| Compound | Symmetry | Case | Functional | Harmonic average of the effective mass of holes over crystal directions [m₀] |
|---|---|---|---|---|
| O2BrF | Cc | - | TASK | 2.132 |
| CBr4 | I-42m | P = 3 GPa | LDA | 0.844 |